Computed values

Task: estimate the LDA result for Fe4 Hf1 Pd1 (space group #216).
Answer: E_form -0.28 eV atom⁻¹

Q: What does HSE06 give for Hf1 Na1 Nb1 O6 Sr1 (space group #216)?
A: The E_form is -3.09 eV atom⁻¹.

Q: What does MACE-MPA-0 (machine-learned potential) give for Ca2Co2SiN (space group Immm)?
A: The E_form is -0.59 eV atom⁻¹.

Q: What does LDA give for Cd2 Ga1 Na1 O4 (space group #121)?
A: The E_form is -1.61 eV atom⁻¹.

Task: estimate the PBEsol result for Cr1 Hf2 Pt1 (space group #123).
Answer: E_form -0.50 eV atom⁻¹

Task: estimate the LDA result for FeGe2C6P6 (space group P-31m) (remark: doubtful: it includes the strain energy of another functional's geometry).
Answer: E_form 1.20 eV atom⁻¹

Q: What does AM05 give for Pt2 Si3 (space group #164)?
A: The E_form is -0.41 eV atom⁻¹.

Q: What does PBEsol give for Mo1 O6 Ti1 V1 (space group #163)?
A: The E_form is -2.48 eV atom⁻¹.

Task: estimate the r2SCAN result for Ge1 Ni1 Rh1 Si3 (space group #11).
Answer: E_form -0.35 eV atom⁻¹

Q: What does r2SCAN give for As1 Cd1 Ge2 P3 Sn1 (space group #1)?
A: The E_form is 0.00 eV atom⁻¹.

Task: estimate the SOGGA result for CsMnFeCl6 (space group P-31m) (remark: doubtful: it includes the strain energy of another functional's geometry).
Answer: E_form -1.13 eV atom⁻¹

Q: What does r2SCAN give for Ba2Ga3Al4Ge (space group P-4m2)?
A: The E_form is -0.42 eV atom⁻¹.

Q: What does r2SCAN give for Zr2CN (space group C2/m)?
A: The E_form is -1.59 eV atom⁻¹.

Q: What does r2SCAN give for Li1 Ni5 (space group #189)?
A: The E_form is 0.05 eV atom⁻¹.

Task: estimate the RPA@r2SCAN result for Li6 Si1 (space group #166).
Answer: E_form -0.15 eV atom⁻¹

Q: What does r2SCAN give for MgZnHg2SeTe3 (space group Aem2)?
A: The E_form is -0.55 eV atom⁻¹.

Q: What does r2SCAN give for Ni3 Si1 (space group #225)?
A: The E_form is -0.37 eV atom⁻¹.
In experiments on Ni3 Si1 (β', cubic, Pm-3m), the formation enthalpy is -35.5 kcal/mol.

Task: estimate the optB86b-vdW result for Pd5Ag2S (space group I4mm).
Answer: E_form -0.09 eV atom⁻¹

Task: estimate the r2SCAN result for Ga2 Rh2 Sr1 (space group #70).
Answer: E_form -0.77 eV atom⁻¹

Task: estimate the PET-MAD-S 1.6 (machine-learned potential) result for Ag1 Cd1 Cu1 Se2 Si1 Te2 (space group #1).
Answer: E_form -0.34 eV atom⁻¹

Task: estimate the AM05 result for Br1 F6 Li1 (space group #166).
Answer: E_form -1.43 eV atom⁻¹

Task: estimate the PBEsol result for K5H4Cl (space group R-3m).
Answer: E_form -0.56 eV atom⁻¹

Q: What does PBEsol give for Co4 Fe1 Ta1 (space group #216)?
A: The E_form is -0.12 eV atom⁻¹.

Q: What does r2SCAN give for Sn2GeO3 (space group C2/c)?
A: The E_form is -0.96 eV atom⁻¹.